[DFT-r2SCAN] Ge3SiO8 (P2, No. 3), +1% isotropic strain within the (001) plane (remark: doubtful): hole mass (harmonic mean over directions) = 1.063 m_e
[DFT-PBE] InGa2PBi2 (I-4m2, No. 119): lowest optical phonon at the zone centre (negative if imaginary) = 24.37 cm⁻¹
[GFN1-xTB (tight binding)] α-Sn (Fd-3m), +1% biaxial strain in the (111) plane, other dimensions held: energy relative to the unstrained cell = 2.983 meV/atom, mean in-plane stress, positive in tension = 1.312 GPa
[HSE03] Na2Sr2CS (P-6, No. 174): theoretical smallest direct gap = 0.427 eV
[HSE06@PBE] tetragonal barium peroxide: theoretical band gap = 3.89 eV
[MACE-MPA-0 (machine-learned potential)] K4ZnAsP (R3m, No. 160): volume = 35.7 Å³ per atom
[PW91] VZrSe4, sheet: density of states within about 0.2 eV of the Fermi level = 0.501 states/eV per atom, spin polarisation near the Fermi level = 82.07 %, largest spin moment on one atom = 1.174 μB
[WC] Ti2Ni2GeSi (P21/m, No. 11), +0.5% isotropic strain within the (010) plane (remark: doubtful: the average over energy may be far from the value at the Fermi level itself, and can even change the other way): density of states within about 0.4 eV of the Fermi level = 0.553 states/eV per atom
[DFT-PBEsol] NaOH (sodium hydroxide) (Pbcm, No. 57), ε_biax = +1.5% in the (010) plane, all other strains zero: theoretical band gap = 3.23 eV
[DFT-PBEsol] MnCoNi6 (Pmm2, No. 25), +2% strain along the [010] axis, no transverse cell relaxation: mean distance to the nearest neighbour = 2.461 Å, shortest distance from Ni to its first shell of neighbours = 2.452 Å, longest distance from Ni to its first shell of neighbours = 2.582 Å
[DFT-PBEsol] YAs (Fm-3m), on the lattice of LaAs (remark: without LO-TO splitting): top optical phonon = 118 cm⁻¹
[DFT-PBEsol] LiAu3 (Pm-3m, No. 221): energy of formation = -0.36 eV per atom
[DFT-PBE] L12 ScGa3 (Pm-3m) (remark: doubtful): density of states within about 0.2 eV of the Fermi level = 0.465 states/eV per atom, mean Fermi velocity = 5.940 10⁵ m/s
[DFT (LDA)] rutile tin dioxide: lowest optical phonon at the zone centre (negative if imaginary) = 106.0 cm⁻¹
[WC] WVO4 (Cmmm, No. 65): volume = 10.5 Å³ per atom
[HSE06@PBE] CaCdF4 (R-3m, No. 166), +1.5% isotropic strain within the (10-10) plane: theoretical band gap = 6.17 eV